Crystal, Symmetry, System, Method, Remark, Result
gas-phase dissociation ZnHMe → ZnMe + H, -, -, r2SCAN-D4//ωB97X-D3(BJ), not checked against measurements, 0 K bond dissociation energy 3.30 eV
TiBr4 adsorbed on Si-terminated TiSi(210) (axes b < c < a), -, -, optB88-vdW//rev-vdW-DF2, the same calculation in rev-vdW-DF2 missed its lab check, "energy of adsorption (negative = exothermic) -2.49 eV; energy of formation from Ti(s), HBr(g) and H2(g) -7.65 eV"
amorphous 3:1:2 indium-gallium-zinc oxide, -, "Ga atom (bonded to 4 O at 1.81 to 1.90 Å), pristine, quenched model 6", LAK on r2SCAN geometries, such values missed their lab check; a learned potential made the glass, gallium-71 quadrupolar coupling C_Q -16.0 MHz
GaAs (F-43m) with Si on 3.12% of the As sites (6.9×10²⁰ cm⁻³), -, "periodic array of neutral dopants, at the undoped r2SCAN lattice, no spin-orbit coupling", DFT (r2SCAN), not checked against measurements, calculated undoped host band gap 0.926 eV
bare Cu(111) surface, -, "surface Cu atom (bonded to 9 Cu, and to Cl and Mo of the adsorbate; 0.1 Å above the adsorbate-free surface's top heavy atom) beside the adsorbed product of the step MoOCl4 → MoOCl3* + Cl*, surface coverage 1.14 nm⁻²", r2SCAN+rVV10, may be in another magnetic state; the product may have lower forms, smallest bond length d(Cu–Cu) 2.50 Å; largest bond length d(Cu–Cu) 2.60 Å; Cu(surface)-Cl(adsorbate) bond distance 2.43 Å; Cu(surface)-Mo(adsorbate) bond distance 3.08 Å
diamond cubic Si, -, "complex formed by a substitutional C impurity and Ni at an interstitial site, charge 0, atom: C with 4 Si at 2.00 to 2.02 Å, part of the defect", HSE06 ΔSCF on r2SCAN geometries, such values missed their lab check; one k-point can split like atoms by about 0.3 eV, C 1s BE shift referenced to the carbon-on-silicon defect with charge 0 -0.13 eV
InGaZnO4, P2/m, "Sn on Ga's site next to interstitial F, Ga and Zn ordered in rows, charge +1, spin 1/2, about Cs symmetry, nucleus: Zn with 4 O at 1.96 to 1.99 Å, 3.53 Å from the atom with the most spin, mean of 2 alike", r2SCAN on HSE06 geometries, the isotropic part lacks core polarization, isotropic part of the zinc-67 hyperfine coupling -10.6 MHz; Zn-67 anisotropic HFCC A_dip (A∥ = A_iso + 2A_dip) -1.37 MHz
corundum (Al2O3), -, "As atom occupying an O lattice site, lowest formation energy configuration for each q", DFT (r2SCAN), not checked against measurements, "(0/+1) CTL above the VBM 2.91 eV; ∂(ε(+1/0) − E_VBM)/∂P 1 meV/GPa; pressure coefficient of the (+1/0) transition level relative to the conduction band, as depth below the CBM 49 meV/GPa"
CH2 adsorbed on bare Mo(110), -, "coverage 0.89 per nm², intact", r2SCAN+rVV10, -, surface deformation energy 0.09 eV; deformation energy of the adsorbate 0.51 eV; adsorbate-surface interaction energy relative to the deformed fragments -5.41 eV; nonlocal correlation contribution to the adsorption energy (dispersion) -0.17 eV; change in vibrational zero-point energy (ZPE) due to adsorption 0.10 eV; maximum adsorbate vibrational wavenumber (harmonic approximation) 3020 cm⁻¹
CH3N(CH3)CHCH2(ads) → CH3N(CH3)CCH2(ads) + H(ads) on NiAl(110) with mixed Al/Ni termination, -, -, RPBE//rev-vdW-DF2, "the reactant is unbound in this method, so this means little", barrier height from the adsorbed reactant to the transition state 1.10 eV
formation of HCO* and OH* from HCOOH* on ruthenium (0001) precovered with CO at an areal density of 9.8 × 10¹⁴ cm⁻², -, slab area 1.02 × 10⁻¹⁴ cm² per cell, RPBE//rev-vdW-DF2, "the barrier may be too high, as the path starts above the reactants' lowest state", "barrier height from the adsorbed reactant to the transition state 1.59 eV; Ea,rev (from separately adsorbed products) 1.04 eV; transition-state energy relative to that on the clean surface, both referenced to the gas phase 1.12 eV"
amorphous In2O3, -, "O atom (neighbours In at 2.06 Å (which has 6 O), In at 2.07 Å (5 O), In at 2.23 Å (6 O)), defect-free, quenched sample 4, 1 eV broadening, energy scale calibrated to ZnO's measured peak", r2SCAN with a full core hole, not checked against measurements; a learned potential made the glass, "O K-edge XANES peak height (absolute cross section, peak 1 of 2) 1.01 Mb; cross section at the 2nd of 2 maxima in the O K-edge NEXAFS 0.74 Mb"